Computed values

formula, system, theory, remark, result
bare Cu(111), "reaction Ru(tmm)(CO)3 → Ru(tmm)(CO)2* + CO* (Ru(tmm)(CO)3 = tricarbonyl(trimethylenemethane)ruthenium) at a full inhibitor layer of (dimethylamino)dimethyl(octyl)silane (bound by SiMe2(nOct)(NMe2) → SiC12H28N* + ½ H2; 1.3 per nm²), 1.48 nm² cell, gas at 10 Pa", transition-state theory on optB88-vdW//r²SCAN+rVV10, "not checked against measurements; from a constrained structure, not a true saddle; the inhibitors move aside, over an unknown barrier; the product can fall back, so it assumes a further step that takes 1 s; the top may be a constrained point on the way into the layer; with estimated vibrations", "log10(r_net / s⁻¹) per site at 150 °C, competing reactions neglected -7.2; log10(r_net / s⁻¹) per site at 250 °C, competing reactions neglected -7.5; log10(r_net / s⁻¹) per site at 350 °C, competing reactions neglected -8.4"
clean tungsten (110) surface, "reaction AlCl3 → AlCl3* (between the inhibitors) at a full inhibitor layer of butanethiol (bound by BuSH → C4H9S* + ½ H2; 6.1 per nm²), less one molecule per cell,, supercell area 1.48 nm², p_gas = 10 Pa", transition-state theory on optB88-vdW//r²SCAN+rVV10, "not checked against measurements; from a constrained structure, not a true saddle; the inhibitors move aside, over an unknown barrier; the reference layer relaxed to a lower form; the top may be a constrained point on the way into the layer; with estimated vibrations", "log10(r_net / s⁻¹) per site at 150 °C, competing reactions neglected -4.4; log10(r_net / s⁻¹) per site at 250 °C, competing reactions neglected -3.6; log10(r_net / s⁻¹) per site at 350 °C, competing reactions neglected -3.0"
clean ruthenium (0001) surface, "reaction Ru(tmm)(CO)3 → Ru(tmm)(CO)2* + CO* (Ru(tmm)(CO)3 = tricarbonyl(trimethylenemethane)ruthenium) at a full inhibitor layer of diethyl sulfide (bound by Et2S → C2H5S* + C2H5*; 2.5 per nm²), supercell area 1.57 nm², p_gas = 10 Pa", transition-state theory on optB88-vdW//r²SCAN+rVV10, "not checked against measurements; from a constrained structure, not a true saddle; the inhibitors move aside, over an unknown barrier; the top may be a constrained point on the way into the layer; with estimated vibrations", "log10(r_net / s⁻¹) per site at 150 °C, competing reactions neglected -5.1; log10(r_net / s⁻¹) per site at 250 °C, competing reactions neglected -4.3; log10(r_net / s⁻¹) per site at 350 °C, competing reactions neglected -3.7"
"methylated a-SiO₂ representing SiOCH, with surface densities of 2.8 nm⁻² for Si-CH₃ and 1.4 nm⁻² for OH", "reaction O-[C3H9Si]* + Al(iBu)3 → O-Al(iBu)2* + [C3H9Si]iBu (Al(iBu)3 = triisobutylaluminium) at a full inhibitor layer of (dimethylamino)trimethylsilane (bound by SiMe3(NMe2) + H* → SiC3H9* + C2H7N; 0.7 per nm²), supercell area 1.45 nm², p_gas = 10 Pa", transition-state theory on optB88-vdW//r²SCAN+rVV10, not checked against measurements; one patch of a glass that a learned potential made; the slab may have a lower form; with estimated vibrations, "log10(r_net / s⁻¹) per site at 150 °C, competing reactions neglected -13.8; log10(r_net / s⁻¹) per site at 250 °C, competing reactions neglected -11.9; log10(r_net / s⁻¹) per site at 350 °C, competing reactions neglected -10.6"
clean TiN(100), "reaction Ru(tmm)(CO)3 → Ru(tmm)(CO)2* + CO* (Ru(tmm)(CO)3 = tricarbonyl(trimethylenemethane)ruthenium) at a full inhibitor layer of phenylphosphonic acid (bound by PhPO3H2 → PC6H6O3* + ½ H2; 4.5 per nm²), supercell area 1.78 nm², p_gas = 10 Pa", transition-state theory on r²SCAN+rVV10, "not checked against measurements; from a constrained structure, not a true saddle; its electronic state is in doubt; the final products' energy is unknown; with estimated vibrations", "log10(r_net / s⁻¹) per site at 150 °C, competing reactions neglected -48.0; log10(r_net / s⁻¹) per site at 250 °C, competing reactions neglected -39.2; log10(r_net / s⁻¹) per site at 350 °C, competing reactions neglected -33.3"
bare amorphous HfO2, "reaction [C6H5N]H* + HfCl4 → [C6H5N]HfCl3* + HCl at a full inhibitor layer of aniline (bound by aniline → C6H6N* + H*; 1.7 per nm²), less one molecule per cell,, 1.19 nm² cell, gas at 10 Pa", transition-state theory on HSE06-D3(BJ)//r²SCAN+rVV10, "not checked against measurements; from a constrained structure, not a true saddle; one patch of a glass that a learned potential made; the reference layer relaxed to a lower form; the true top may be higher; with estimated vibrations", "log10(r_net / s⁻¹) per site at 150 °C, competing reactions neglected -10.1; log10(r_net / s⁻¹) per site at 250 °C, competing reactions neglected -5.7; log10(r_net / s⁻¹) per site at 350 °C, competing reactions neglected -2.7"
"β-Si3N4(0001) with 6.0 OH and 6.0 NH per nm², carrying the product of O-H* + Mo(NMe2)4 → O-Mo(NMe2)3* + HNMe2", "reaction Mo(NMe2)3* + H2 → MoH(NMe2)2* + HNMe2, supercell area 1.50 nm², p_gas = 10 Pa", transition-state theory on ωB97M-V//r²SCAN+rVV10, not checked against measurements; a bond of the adsorbed molecule is much longer than in the gas; the precursor's own reaction is doubtful; the slab has a lower form, "log10(r_net / s⁻¹) per site at 150 °C, competing reactions neglected -11.5; log10(r_net / s⁻¹) per site at 250 °C, competing reactions neglected -8.8; log10(r_net / s⁻¹) per site at 350 °C, competing reactions neglected -7.0; log10(r_net / s⁻¹) per site at 450 °C, competing reactions neglected -5.7"